Simulation summary

When SnSSe on ZrS2 with the S plane at the interface (S-Sn-Se upward), midway between AbC AbC and AbC BcA stacking (sites lettered from the bottom, anions in capitals, strained to a common lattice) is calculated with HSE06-D3(BJ) on r2SCAN+rVV10 geometries (remark: not checked against measurements; sensitive to the layer spacing, which this method didn't relax), the interlayer sliding energy measured from the AbC AbC registry is 33.26 meV per unit cell.

We ran r2SCAN+rVV10 on the etch step (*N)SiF3 + HF(g) + HF(g) → *NH + HF(g) + SiF4(g) (HF breaking the last Si-N back bond, with a second HF as the proton's relay; once the site has reacted with 2 HF) on F/NH-terminated β-Si3N4(0001) (6.0 F/nm², 6.0 NH/nm²) (1.50 nm² cell) and found that its ZPE correction to the activation energy from the adsorbed state is -0.07 eV, its ΔZPE (separated reactants → TS) is 0.07 eV, its ZPE correction to the coadsorption energy of both molecules before reaction is 0.14 eV and its ΔZPE of reaction (isolated reactants to isolated products) is 0.09 eV.

When a (001)-cut slab of alpha-PbO2-type TiO2 (Pbcn) with 6 cationic layers and vacuum on both sides (indexed on a 4.5 × 5.5 × 4.9 Å cell, 2×1 cell, with 2 HF taken up on each face per 50 Å² cell) is calculated with r2SCAN+rVV10 (remark: not checked against measurements), the diagonal component of the surface stress tensor along the 9.07 Å cell edge (tension positive) is 0.09 N/m, the surface stress in the in-plane direction orthogonal to the 9.07 Å edge of the surface cell (positive values tensile) is -0.17 N/m and the shear surface stress along the 9.07 Å cell edge (absolute value) is 0.03 N/m.

We ran r²SCAN on zinc blende ZnO co-doped with 16.7% Li and 16.7% In on the cation sites (stress-free, one quasi-random Zn32Li8In8O48 cell) (remark: not checked against measurements) and found that its lattice constant a is 4.598 Å.